Computed values

InGaZnO4 in the amorphous state, O atom (bonded to 1 Ga and 3 Zn; 2.64 Å from the defect) at interstitial H (charge -1; as H on metal; nearest metals Zn at 1.7 Å, Zn at 1.7 Å, Ga at 2.2 Å, In at 2.8 Å and In at 3.0 Å) by LAK on r2SCAN geometries (remark: such values missed their lab check; a learned potential made the glass; usually not the lowest form at this charge) → ¹⁷O NMR quadrupolar coupling parameter C_Q 2.27 MHz